Calculations on HgZn₃Se₄ in No. 156 with N12 (remark: doubtful: the gap is so narrow that the bands may be inverted) yield a mean electron mass of 0.05 m_e.

Calculations on the (100) surface of Rh2Pd in I4/mmm (4.0 Å film) with DFT (PBEsol) yield a surface energy of 2.5 J/m2.

Calculations on a neutral O vacancy in La3ZnO in Imma (30-atom cell) with TM yield a density of states within about 0.4 eV of the Fermi level of 0.835 states/eV per atom.

Calculations on a (110)-oriented Fe₅CoNi₄ surface in No. 123 (5.2-Å-thick slab) with HSE12s (remark: doubtful: it includes the strain energy of another functional's geometry) yield a surface energy of 1.3 J/m2.

With MS-PBEl, we obtain for a (001)-oriented W₂Cr surface in No. 63 (6.5-Å-thick slab) a computed band gap of 0.0 eV.

With DFT-LDA, we obtain for a film with its surfaces parallel to the (110) planes of MgYAuAg (around 7 Å in thickness) a density of states within about 0.2 eV of the Fermi level of 0.608 states/eV per atom.

With hybrid DFT (HSE06), we obtain for Y₄Ir₇Ge₆ in No. 229 a density of states within about 0.4 eV of the Fermi level of 0.288 states/eV per atom.

Calculations on a 2D sheet of WReSSe₃ in No. 31 (2-layer stack) with r2SCAN+rVV10+SOC (remark: doubtful: the cells may differ in a second way, such as a distortion that only some of them made, so their differences needn't come from the stated change) yield a cleavage energy of 0.4 J/m2.

Calculations on PbSnSSe in No. 12 with DFT (r2SCAN) (remark: doubtful: the cell's symmetry or starting geometry may have kept it from a lower structure) yield a lattice constant a of 7.347 Å, a density of 6.724 g/cm³ and a mean distance to the nearest neighbour of 2.974 Å.

Calculations on In2Al3P5 in C2 with DFT (PBEsol) yield a shortest distance between two atoms of 2.363 Å.

With hybrid DFT (HSE06), we obtain for a film with its surfaces parallel to the (001) planes of TiCo (around 8 Å in thickness) a work function of 4.5 eV.

Calculations on a neutral iron-on-phosphorus antisite in YFe₂GeP in No. 107 (periodic cell with 25 atoms) with SCAN+rVV10 yield a spin polarisation near the Fermi level of -25.48 %, a net spin moment of the cell of 20.96 μB and a largest spin moment on one atom of 2.252 μB.

Calculations on RhAl₃ in No. 194 with rev-vdW-DF2 (remark: doubtful: it includes the strain energy of another functional's geometry) yield an energy of formation of -0.6 eV/atom.

Calculations on an iron atom occupying a scandium lattice site in thortveitite (scandium disilicate) (substituted fraction x = 1/8) with r2SCAN+rVV10 yield a substitution energy of 6.2 eV.

With DFT (PBEsol), we obtain for AgTaN₂ in No. 122 a volume of 14 Å³/atom.

With LDA+SOC, we obtain for a (100)-oriented Fe₂NiGa surface in No. 139 (3.5-Å-thick slab) (remark: doubtful: it includes the strain energy of another functional's geometry) a surface energy of 2.5 J/m2.

Calculations on a neutral antimony-on-calcium antisite in Ca₂Pt₃Sb in No. 166 (24 atoms per supercell, pure elements as reference) with DFT (r2SCAN) yield a defect formation energy of 2.0 eV.

Calculations on a neutral iron-on-silicon antisite in Fe₆BSi₂ in No. 157 (periodic cell with 27 atoms) with DFT (r2SCAN) yield a mean outward shift of the defect site's first shell of neighbours of 0.063 Å and a largest shift of a host atom of 0.189 Å.

Calculations on a (010)-oriented NbRuP surface in No. 62 (7.4-Å-thick slab) with DFT (PBEsol) yield a surface energy of 2.9 J/m2.

Calculations on the (010) surface of BaWN3 in C2/m (5.8 Å film) with DFT (PBEsol) yield an electron affinity of 2.0 eV.

With hybrid DFT (HSE06), we obtain for a (110)-oriented surface of VN (vanadium mononitride) in No. 109 (7.5-Å-thick slab) an ionization energy of 3.5 eV.

With r2SCAN+SOC, we obtain for a 2D sheet of Hf₂TiSe₂Te₄ a density of states within about 0.4 eV of the Fermi level of 0.242 states/eV per atom.

Calculations on the (110) surface of Tl2Pb2Se3 in C2/m (12.4 Å film) with hybrid DFT (HSE06) yield an electron affinity of 3.3 eV.

Calculations on a neutral missing chlorine atom in TlMnVCl₆ in No. 149 (periodic cell with 27 atoms) with DFT-LDA yield a density of states within about 0.4 eV of the Fermi level of 0.456 states/eV per atom, a spin polarisation near the Fermi level of 99.89 %, a net spin moment of the cell of 22 μB and a largest spin moment on one atom of 4.459 μB.